Simulation summary

Task: estimate the transition-state theory on r2SCAN+rVV10 result for the reaction Y-O + NH3 → Y-NH2 + H-O of one molecule with one Y-O bond in Y2O3 (amorphous) (at one 2.44 Å bond picked as typical, with the attacked Y bonded to 6 O, and the leaving O to 4 Y at angles of 100°, 106° and 142° to the bond) (remark: not checked against measurements; a learned potential made the glass; other bonds change too; the search is unsure in glasses with a metal; the attacked bond doesn't fully break; counted from a lower form of the glass; no tunnelling or back reaction).
Answer: common logarithm of the rate per bond in s⁻¹ at sorption equilibrium with 1 bar of gas at 400 °C -6.2 and common logarithm of the rate per bond in s⁻¹ at sorption equilibrium with 1 bar of gas at 900 °C -1.5

Task: estimate the transition-state theory on r2SCAN+rVV10 result for the reaction Ga-O + NH3 → Ga-NH2 + H-O of one molecule with one Ga-O bond in InGaZnO4 (amorphous) (at one 2 Å bond picked for a low transition state, with the attacked Ga bonded to 5 O, and the leaving O to 2 Ga and 2 In at angles of 93°, 100° and 121° to the bond) (remark: not checked against measurements; a learned potential made the glass; other bonds change too; the search is unsure in glasses with a metal; rough, as the saddle's unstable mode wasn't resolved; the attacked bond doesn't fully break; no tunnelling or back reaction).
Answer: common logarithm of the rate per bond in s⁻¹ at sorption equilibrium with 1 bar of gas at 400 °C 2.1 and common logarithm of the rate per bond in s⁻¹ at sorption equilibrium with 1 bar of gas at 900 °C 3.3

Task: estimate the transition-state theory on r2SCAN+rVV10 result for the reaction Si-H + HBr → Si-Br + H2 of one molecule with one Si-H bond in amorphous hydrogenated silicon with 10 at.% hydrogen content (simulated as H12Si108) (at one 1.49 Å bond picked for a low transition state, with the attacked Si bonded to H at 1.49, Si at 2.32, Si at 2.32 and Si at 2.35 Å, and the leaving H to 1 Si) (remark: not checked against measurements; a learned potential made the glass; other bonds change too; some cells of the glass have a lower form; may be several orders of magnitude too high; the highest of 3 saddles; a higher saddle may lie on the way; no tunnelling or back reaction).
Answer: common logarithm of the rate per bond in s⁻¹ at sorption equilibrium with 1 bar of gas at 25 °C 4.3

Task: estimate the transition-state theory on r2SCAN+rVV10 result for the reaction Se-Se + CH3OH → Se-OCH3 + H-Se of one molecule with one Se-Se bond in amorphous GeSe2 (at one 2.34 Å bond picked as typical, with the attacked Se bonded to 1 Se and 1 Ge, and the leaving Se to 1 Se and 1 Ge at an angle of 98° to the bond) (remark: not checked against measurements; a learned potential made the glass; other bonds change too; may be several orders of magnitude too high; counted from a lower form of the glass; no tunnelling or back reaction).
Answer: common logarithm of the rate per bond in s⁻¹ at sorption equilibrium with 1 bar of gas at 25 °C -24.9

Task: estimate the transition-state theory on r2SCAN+rVV10 result for the reaction Zn-O + NH3 → Zn-NH2 + H-O of one molecule with one Zn-O bond in ZnSnO3 (amorphous) (at one 2.01 Å bond picked for a low transition state, with the attacked Zn bonded to 4 O, and the leaving O to 2 Sn and 1 Zn at angles of 98° and 132° to the bond) (remark: not checked against measurements; a learned potential made the glass; other bonds change too; the search is unsure in glasses with a metal; rough, as the saddle's unstable mode wasn't resolved; the energy may include a settling of the glass; a higher saddle may lie on the way; no tunnelling or back reaction).
Answer: common logarithm of the rate per bond in s⁻¹ at sorption equilibrium with 1 bar of gas at 400 °C -1.4 and common logarithm of the rate per bond in s⁻¹ at sorption equilibrium with 1 bar of gas at 900 °C 1.0

Q: What does transition-state theory on r2SCAN+rVV10 give for the reaction Al-O + H2 → Al-H + H-O of one molecule with one Al-O bond in Zr2Al2O7 (amorphous) (at one 1.73 Å bond picked as typical, with the attacked Al bonded to 4 O, and the leaving O to 2 Al and 1 Zr at angles of 117° and 130° to the bond) (remark: not checked against measurements; a learned potential made the glass; other bonds change too; the search is unsure in glasses with a metal; rough, as the saddle's unstable mode wasn't resolved; the attacked bond doesn't fully break; no tunnelling or back reaction)?
A: The common logarithm of the rate per bond in s⁻¹ at sorption equilibrium with 1 bar of gas at 400 °C is -11.4 and the common logarithm of the rate per bond in s⁻¹ at sorption equilibrium with 1 bar of gas at 900 °C is -3.9.

Task: estimate the transition-state theory on r2SCAN+rVV10 result for the reaction Si-O + NH3 → Si-NH2 + H-O of one molecule with one Si-O bond in Hf2Si2O5N2 (amorphous) (at one 1.65 Å bond picked as typical, with the attacked Si bonded to 2 O and 2 N, and the leaving O to 1 Si and 2 Hf at angles of 85° and 133° to the bond) (remark: not checked against measurements; a learned potential made the glass; other bonds change too; the search is unsure in glasses with a metal; the highest of 2 saddles; includes a lasting rearrangement of the glass; a higher saddle may lie on the way; no tunnelling or back reaction).
Answer: common logarithm of the rate per bond in s⁻¹ at sorption equilibrium with 1 bar of gas at 400 °C -18.2 and common logarithm of the rate per bond in s⁻¹ at sorption equilibrium with 1 bar of gas at 900 °C -8.3

Q: What does transition-state theory on r2SCAN+rVV10 give for the reaction S-S + H2 → S-H + H-S of one molecule with one S-S bond in GeS2 (amorphous) (at one 2.05 Å bond picked for a low transition state and as typical, with the attacked S bonded to 1 S and 1 Ge, and the leaving S to 1 S and 1 Ge at an angle of 100° to the bond) (remark: not checked against measurements; a learned potential made the glass; other bonds change too; may be several orders of magnitude too high; includes a lasting rearrangement of the glass; no tunnelling or back reaction)?
A: The common logarithm of the rate per bond in s⁻¹ at sorption equilibrium with 1 bar of gas at 25 °C is -29.5.